First-principles data

r2SCAN gives Na₂AuSb (space group Cmcm) a r2SCAN Boltzmann-transport lattice thermal conductivity κl along the best-conducting direction at 300 K of 0.91 W m⁻¹ K⁻¹.
r²SCAN+D4 gives SmBiTe3 (space group R3m) a r2SCAN Boltzmann-transport lattice thermal conductivity κl along the best-conducting direction at 300 K of 2.49 W m⁻¹ K⁻¹.
r²SCAN+rVV10 gives AgInTeSe (space group Cc) (temperature: 300) a r2SCAN Boltzmann-transport lattice thermal conductivity κl along the best-conducting direction at 300 K of 1.04 W m⁻¹ K⁻¹, a direction-averaged phonon thermal conductivity of the isotopically pure crystal at 300 K from the Boltzmann transport equation with r2SCAN of 0.93 W m⁻¹ K⁻¹, a 4ph scattering rate Γ_4ph normalised by the total rate for heat-carrying modes at 300 K (BTE with r2SCAN force constants) of 34.8 %, a r2SCAN BTE mean free path Λ50 at 50% thermal conductivity accumulation at 300 K of 29.7 nm, a BTE-calculated LTC along the a axis at 300 K using r2SCAN of 0.91 W m⁻¹ K⁻¹ and a lattice thermal conductivity along the b axis at 300 K (BTE, r2SCAN) of 0.87 W m⁻¹ K⁻¹.
r2SCAN predicts that La₂GaN₃ (space group C2/c) (temperature: 300) has a r2SCAN Boltzmann-transport lattice thermal conductivity κl along the best-conducting direction at 300 K of 2.86 W m⁻¹ K⁻¹, a direction-averaged phonon thermal conductivity of the isotopically pure crystal at 300 K from the Boltzmann transport equation with r2SCAN of 2.71 W m⁻¹ K⁻¹, a 4ph scattering rate Γ_4ph normalised by the total rate for heat-carrying modes at 300 K (BTE with r2SCAN force constants) of 8.6 %, a r2SCAN BTE mean free path Λ50 at 50% thermal conductivity accumulation at 300 K of 30.9 nm, a BTE-calculated LTC along the a axis at 300 K using r2SCAN of 2.72 W m⁻¹ K⁻¹ and a lattice thermal conductivity along the b axis at 300 K (BTE, r2SCAN) of 2.60 W m⁻¹ K⁻¹.
r2SCAN predicts that InAl2F9 (space group P-3c1) (temperature: 300, grain: 20) has a r2SCAN Boltzmann-transport lattice thermal conductivity κl along the best-conducting direction at 300 K of 6.74 W m⁻¹ K⁻¹, a direction-averaged phonon thermal conductivity of the isotopically pure crystal at 300 K from the Boltzmann transport equation with r2SCAN of 4.93 W m⁻¹ K⁻¹, a 4ph scattering rate Γ_4ph normalised by the total rate for heat-carrying modes at 300 K (BTE with r2SCAN force constants) of 7.9 %, a r2SCAN BTE mean free path Λ50 at 50% thermal conductivity accumulation at 300 K of 30.6 nm, a BTE-calculated LTC along the a axis at 300 K using r2SCAN of 4.02 W m⁻¹ K⁻¹ and a lattice thermal conductivity along the b axis at 300 K (BTE, r2SCAN) of 4.02 W m⁻¹ K⁻¹.
r2SCAN predicts that CuPt-ordered In₀.₅Ga₀.₅P (space group R3m) has a r2SCAN Boltzmann-transport lattice thermal conductivity κl along the best-conducting direction at 300 K of 45.74 W m⁻¹ K⁻¹ and a lattice thermal conductivity enhancement on isotopic purification at 300 K (r2SCAN) of 2.7 %.
r²SCAN+rVV10 predicts that In₂TeSe₄ (space group I4/m) has a r2SCAN Boltzmann-transport lattice thermal conductivity κl along the best-conducting direction at 300 K of 3.94 W m⁻¹ K⁻¹.
r2SCAN gives Na₃LaO₃ (space group Pm3̄m) a r2SCAN Boltzmann-transport lattice thermal conductivity κl along the best-conducting direction at 300 K of 5.63 W m⁻¹ K⁻¹.
r2SCAN gives Al₂SiS (space group I4̄2d) a r2SCAN Boltzmann-transport lattice thermal conductivity κl along the best-conducting direction at 300 K of 24.17 W m⁻¹ K⁻¹.
r2SCAN predicts that Zn₅In₂Te₈ (space group C2) (temperature: 300, grain: 20) has a r2SCAN Boltzmann-transport lattice thermal conductivity κl along the best-conducting direction at 300 K of 5.16 W m⁻¹ K⁻¹, a direction-averaged phonon thermal conductivity of the isotopically pure crystal at 300 K from the Boltzmann transport equation with r2SCAN of 4.51 W m⁻¹ K⁻¹, a 4ph scattering rate Γ_4ph normalised by the total rate for heat-carrying modes at 300 K (BTE with r2SCAN force constants) of 12.0 %, a r2SCAN BTE mean free path Λ50 at 50% thermal conductivity accumulation at 300 K of 116.8 nm, a BTE-calculated LTC along the a axis at 300 K using r2SCAN of 4.76 W m⁻¹ K⁻¹ and a lattice thermal conductivity along the b axis at 300 K (BTE, r2SCAN) of 3.39 W m⁻¹ K⁻¹.
r2SCAN gives PtSi₃P₂ (space group P1) a r2SCAN Boltzmann-transport lattice thermal conductivity κl along the best-conducting direction at 300 K of 30.14 W m⁻¹ K⁻¹.
r2SCAN gives Cu₂MgSiTeS₃ (space group Cm) a r2SCAN Boltzmann-transport lattice thermal conductivity κl along the best-conducting direction at 300 K of 4.81 W m⁻¹ K⁻¹.